Calculated properties

adsorbed SiH2Cl2 on bare W(110), coverage 0.88 per nm², intact; r2SCAN+rVV10 (remark: this method missed its lab check; at best metastable, as a reacted form is lower in r2SCAN+rVV10); adsorption energy (negative if bound) -3.13 eV
CH(SiCl3)CHCHCHCH ring adsorbed on the Si-terminated (011) face of RhSi in the MnP structure (cell setting b < a < c); rev-vdW-DF2 (remark: this method missed its lab check); adsorption energy (negative if bound) -1.74 eV; formation energy (against HCl(g), SiH4(g), CH4(g) and H2(g)) 1.70 eV
XeF2/Si(111):H, with each top-layer Si bonded to a single H, coverage 0.87 per nm², intact; ωB97M-V//r2SCAN+rVV10 (remark: not checked against measurements; at best metastable, as a reacted form is lower in r2SCAN+rVV10); adsorption energy (negative if bound) -0.23 eV
SiH4/β-Si3N4(10-10) adsorption system, bare surface, coverage 0.76 per nm², intact; HSE06-D3//r2SCAN+rVV10 (remark: not checked against measurements; at best metastable, as a reacted form is lower in r2SCAN+rVV10); adsorption energy (negative if bound) -0.75 eV
Al(N(CH3)2)2(acac) on Al/Ir-terminated IrAl(110), acac: acetylacetonate; rev-vdW-DF2 (remark: this method missed its lab check); adsorption energy (negative if bound) -2.65 eV; formation energy (against Al(s), CH4(g), H2O(g), NH3(g) and H2(g)) 4.15 eV
Pt(MeCp)Me3 adsorbed on bare MgO(100), coverage 0.71 per nm², intact; RPBE-D3//r2SCAN+rVV10 (remark: not checked against measurements); adsorption energy (negative if bound) -1.04 eV
atomic N adsorbed on α-quartz SiO2(0001) with 9.7 geminal silanols per nm², coverage 0.70 per nm²; RPBE-D3//r2SCAN+rVV10 (remark: the same calculation in r2SCAN+rVV10 missed its lab check; at best metastable, as a reacted form is lower in r2SCAN+rVV10); adsorption energy (negative if bound) -0.08 eV; adsorption energy (against half a free N2 molecule) 4.98 eV
benzene adsorbed on hydroxylated monoclinic HfO2(-111), with 2.3 terminal OH and 2.3 bridging OH per nm², coverage 0.76 per nm², intact; rev-vdW-DF2//r2SCAN+rVV10 (remark: not checked against measurements); adsorption energy (negative if bound) -0.53 eV
MoCl5 adsorbed on bare Rh(111), coverage 1.01 per nm², intact; rev-vdW-DF2 (remark: the same calculation in r2SCAN+rVV10 missed its lab check; the clean slab may have lower forms); adsorption energy (negative if bound) -4.40 eV
Cl atom adsorbed on Mo(110) at an I precoverage of 6.2 nm⁻², 1.12 nm² cell; RPBE//rev-vdW-DF2 (remark: the same calculation in rev-vdW-DF2 missed its lab check on clean surfaces); adsorption energy (negative if bound) -3.11 eV; change in adsorption energy from the clean surface (positive if weaker) 0.72 eV
SiF4 adsorbed on TiN(111), with a full layer of NH in the places of the next N, coverage 1.08 per nm², intact; rev-vdW-DF2 (remark: not checked against measurements; an idealized termination); adsorption energy (negative if bound) -0.19 eV
adsorbed HCl on bare Ni(100), coverage 1.04 per nm², intact; vdW-DF2 (remark: the same calculation in r2SCAN+rVV10 missed its lab check; at best metastable, as a reacted form is lower in r2SCAN+rVV10); adsorption energy (negative if bound) -0.19 eV
SiMe3Cl adsorbed on Ru(0001), with a full layer of H in fcc hollows, coverage 0.99 per nm², intact; rev-vdW-DF2 (remark: not checked against measurements); adsorption energy (negative if bound) -0.37 eV
Si(OMe)4 adsorbed on hydroxylated α-Al2O3(0001), with 15.3 bridging OH per nm², coverage 0.73 per nm², intact; rev-vdW-DF2//r2SCAN+rVV10 (remark: not checked against measurements); adsorption energy (negative if bound) -0.73 eV
EtOH adsorbed on a free monolayer of MoS2, with one top S in 16 missing, coverage 0.72 per nm², intact; rev-vdW-DF2//r2SCAN+rVV10 (remark: not checked against measurements); adsorption energy (negative if bound) -0.32 eV
Al(dmap)(CH3)2 adsorbed on Al-terminated θ-CuAl2(001) precovered with 10.9 O per nm², 1.83 nm² cell, dmap: 1-dimethylamino-2-propoxide; optB88-vdW//rev-vdW-DF2 (remark: the same calculation in rev-vdW-DF2 missed its lab check on clean surfaces; the surface itself rearranges; the layer rearranges into a lower form than its reference); adsorption energy (negative if bound) -3.24 eV; change in adsorption energy from the clean surface (positive if weaker) -1.46 eV